SrGa2As2 (P2/m, monoclinic), neutral Sr monovacancy (V_Sr), site 1g at 0.5 0 0.5, Sr-rich
functional: r2SCAN
formation enthalpy: 3.0 eV

divanadium pentoxide (Pnma, orthorhombic), (001) surface, terminated by a half layer of O over O, O, V, 2 O, V, V, 2 O, V, O, O, 2 O and O, from the bulk band edges
functional: r2SCAN+rVV10
E_vac − E_CBM: 6.8 eV
expt.: V2O5 (Pmmn): electron affinity = 6.46 eV

HfTiO4 (Cmmm), (110) surface, ending in O over Ti, from the bulk band edges
functional: HSE06
E_vac − E_CBM: 4.8 eV

SrZr0.625Hf0.375O3 (Pnma, orthorhombic), random solid solution
functional: HSE06
calculated fundamental gap including spin–orbit effects: 5.56 eV
calculated lowest direct bandgap: 5.59 eV
calculated band-gap bowing: 0.23 eV

ordered Hf0.5Zr0.5O2 (Pc, monoclinic), complex of a La-for-Zr substitution and an Al-for-Hf substitution (La_Zr–Al_Hf), an ordered alloy
functional: r2SCAN
remark: the host may rearrange around Al_Hf–La_Zr(+1); a lower state of Al_Hf–La_Zr(+1) may be missing; Al_Hf–La_Zr can rearrange into a lower defect; the host may rearrange around La_Zr(+1)
complex binding energy (positive means attraction) for (Al_Hf–La_Zr)• formed from Al_Hf× + La_Zr•: 1.38 eV

EuMgSi (Pnma), neutral Eu vacancy, Eu-rich
functional: r2SCAN
formation enthalpy: 2.5 eV

MgAl2O4 (P3m1), (01-11) surface, ending in 2 Mg (out of Mg2Al) over 6 O (out of 9 O) and 3 O and, on the other side, ending in 3 O (out of 9 O) over Al (out of Mg2Al) and 3 Al
functional: r2SCAN
mean E_surf: 2.40 J/m^2
average tensile surface stress (τ_11 + τ_22)/2: 0.1 N/m
expt.: MgAl2O4 (spinel, Fd-3m): mean surface energy = 1.8 J/m² (surface enthalpy, average over faces, derived indirectly, oxide melt solution calorimetry)

Zn2Ti3O8 (C2/m, monoclinic), (110) surface, terminated by O over O and Zn
functional: r2SCAN
mean of the two principal surface stresses (tension positive): -1.1 N/m

C9H16DyNaO9 (P-1, triclinic)
functional: HSE06
remark: 4f levels left out
calculated monolayer energy gap: 6.52 eV

monoclinic Ba2CoSi2O7, (010) surface, terminated by 2 Ba over 2 O, from the bulk band edges
functional: r2SCAN+U
E_vac − E_CBM: -1.0 eV

Mg3Al2Si3O12 (Ia-3d), Be on Al's site
functional: r2SCAN with HSE06 band edges
remark: further charges may be stable
acceptor ionization energy (0/-1): 1.69 eV
E_c − ε(0/-1): 5.37 eV

InGa7As8 (F-43m), C on As's site, site 16e at 0.13 0.13 0.13
functional: r2SCAN with HSE06 band edges
acceptor ionization energy (0/-1): 0.03 eV
E_c − ε(0/-1): 1.02 eV

Zr5Ge1.5Ir1.5 (P63/mcm), random alloy
functional: r2SCAN
E_mix: 61.7 meV per atom
alloy interaction parameter: 0.658 eV per shared site
net spin magnetic moment per atom: 0.00 Bohr magnetons per atom
volumetric mass density: 8.93 g/cm3
deviation from Vegard's law, (V − V_Vegard)/V_Vegard: 1.4 %

BiB2O4F (P32)
functional: r2SCAN with HSE06 band edges
p-type limit of E_F − E_V: 1.90 eV

hafnium(IV) oxide (Pca21, orthorhombic), complex of a Mg-for-Hf substitution and a Mg-for-Hf substitution (Mg_Hf–Mg_Hf)
functional: PBE0
remark: Mg_Hf–Mg_Hf(-4) may not be converged
complex binding energy (positive means attraction) for (Mg_Hf–Mg_Hf)′′′′ formed from Mg_Hf′′ + Mg_Hf′′: -0.67 eV

BeCdGe2P4 (I-4, tetragonal), Al-for-Ge substitution (Al_Ge), site 2b at 0 0 0.5
functional: r2SCAN with HSE06 band edges
acceptor ionization energy (0/-1): 0.04 eV
E_c − ε(0/-1): 1.68 eV

SbP5O14 (Pnma, orthorhombic), H at an interstitial site (H_i)
functional: HSE06
ε(+1/-1) − E_v: 3.83 eV
E_c − ε(+1/-1): 2.49 eV

Rh4Zn2AlSn (P4/mmm, tetragonal), (001) surface, terminated by a half layer of ZnSn over 2 Rh
functional: r2SCAN
outward displacement of the outermost Zn atoms relative to the slab centre: -0.26 Å
outward displacement of the outermost Sn atoms relative to the slab centre: -0.10 Å

InGaZnO4 (P2/m), Al on Ga's site next to Sn on In's site, an ordered alloy
functional: PBE0
complex binding energy (positive means attraction) for (Al_Ga–Sn_In)• formed from Al_Ga× + Sn_In•: 0.01 eV

Ba8Ni6N7 (C2/c, monoclinic), (11-1) surface, terminated by a half layer of Ba over BaNi and N, from the bulk band edges
functional: r2SCAN
VBM depth below vacuum: 2.2 eV

Mn2VI6 (C2/m, monoclinic)
functional: r2SCAN+U+rVV10
energy per unit area required to peel a layer from the bulk: 13.0 meV Å⁻²
exfoliation energy: 64 meV per atom
monolayer IP: 5.77 eV

MgSeO4 (Pnma), interstitial Li, in equilibrium with the phases into which the crystal would decompose
functional: r2SCAN with HSE06 band edges
remark: further charges may be stable
midgap formation energy: 0.40 eV

Zn2Sn2Sb3P (C2, monoclinic), (001) surface, terminated by a half layer of Sb over Zn, from the bulk band edges
functional: r2SCAN+rVV10
E_vac − E_CBM: 4.2 eV

Lu0.5Bi1.5Ru2O7 (Fd-3m), random alloy
functional: r2SCAN
E_mix: -0.8 meV per atom
alloy interaction parameter: -0.023 eV per shared site
net spin magnetic moment per atom: 0.00 Bohr magnetons per atom
volumetric mass density: 8.70 g/cm3
deviation from Vegard's law, (V − V_Vegard)/V_Vegard: 1.0 %

ZrOS (P213), interstitial H, in the growth that favours it most
functional: r2SCAN with HSE06 band edges
midgap formation energy: 1.40 eV

Gd3Al5O12 garnet, (110) surface, terminated by a half layer of Al over O
functional: r2SCAN
surface energy γ: 1.8 J/m^2

AgPtGaO4 (Imma, orthorhombic), (110) surface, terminated by a half layer of Ag over 2 O, from the bulk band edges
functional: HSE06
VBM depth below vacuum: 6.0 eV

Bi4Ta2O11 (P-1), Sn on Bi's site, site 2i at 0.07 0.05 0.32
functional: r2SCAN with HSE06 band edges
free-to-bound emission linewidth at 300 K (electron capture in charge state 0): 0.60 eV

SmCo4B4 (P42/n, tetragonal), neutral Sm monovacancy (V_Sm), Sm-rich
functional: r2SCAN
defect formation energy without geometry optimisation: 4.40 eV
change in the non-4f part of the net moment: 0.0 μ_B

LaHPo (P-6m2, hexagonal), Po self-interstitial (Po_i)
functional: r2SCAN with HSE06 band edges
remark: further charges may be stable
ε(+4/+2) − E_v: 0.22 eV
E_c − ε(+4/+2): 2.02 eV
ε(+2/+1) − E_v: 0.91 eV
E_c − ε(+2/+1): 1.33 eV
ε(+1/0) − E_v: 1.08 eV
donor ionization energy (+1/0): 1.15 eV

HfAu4Zn (C2/m, monoclinic), (20-1) surface, terminated by a half layer of Au2Zn over Au
functional: r2SCAN
workfunction: 4.2 eV

Ta2NiSe6 (C2/m)
functional: r2SCAN+rVV10
out-of-plane distance between a layer's outermost nuclei: 3.77 Å
stacking period per layer in the parent crystal: 6.25 Å
shortest interlayer contact: 3.55 Å